First-principles data

Compound & Case & Functional & Remark & Shortest B-Ir distance [Å] & Bader charge of the B solute [e] & Expansion normal to the boundary, relative to the clean one [Å] \\
\hline
B-decorated Σ9 (114)[1-10] symmetric tilt grain boundary in fcc Ir & interstitial dopant, areal concentration 0.8×10¹⁸ m⁻² & r²SCAN & a lower structure may exist & 2.07 & 0.42 & 0.03 \\